First-principles data

Compound; Space group; Functional; Result
Ba4GaSi3; Pmm2; r²SCAN; "electrons per atom (filled shells, Ba 5p) 6.0; band centre from the Fermi level (filled shells, Ba 5p) -14.00 eV; electrons per atom (filled shells, Ga 4s) 1.4; band centre from the Fermi level (filled shells, Ga 4s) -5.84 eV; electrons per atom (filled shells, Ga 4p) 2.8; band centre from the Fermi level (filled shells, Ga 4p) -1.82 eV"
tetragonal FeGeRh; P4/nmm; r²SCAN; "electrons per atom (filled shells, Fe 3d) 6.7; band centre from the Fermi level (filled shells, Fe 3d) -3.16 eV; electrons per atom (filled shells, Rh 4d) 8.4; band centre from the Fermi level (filled shells, Rh 4d) -2.92 eV; electrons per atom (filled shells, Ge 4s) 1.4; band centre from the Fermi level (filled shells, Ge 4s) -10.02 eV"
orthorhombic potassium fluorotantalate; Pnma; r²SCAN; "electrons per atom (filled shells, K 3p) 6.0; band centre from the valence band top (filled shells, K 3p) -9.08 eV; electrons per atom (filled shells, Ta 5d) 2.0; band centre from the valence band top (filled shells, Ta 5d) -3.27 eV; electrons per atom (filled shells, F 2p) 5.6; band centre from the valence band top (filled shells, F 2p) -1.58 eV"
monoclinic C4H13Cl2N5O2; C2/c; r2SCAN+rVV10; "electrons per atom (filled shells, N 2p) 3.6; band centre from the valence band top (filled shells, N 2p) -5.72 eV; electrons per atom (filled shells, Cl 3p) 5.7; band centre from the valence band top (filled shells, Cl 3p) -1.26 eV"